Calculated properties

GdRb2S4Tm [P-3m1]
functional: r2SCAN+rVV10
total magnetization excluding the 4f moments of thulium: 0.00 μB per formula unit